DFT results

At the HSE level, Ni2Cu3 (space group C2/m) (on the lattice of Mo3Ni2) shows a lowest ω_opt(Γ) (< 0 if imaginary) of 36.48 cm⁻¹.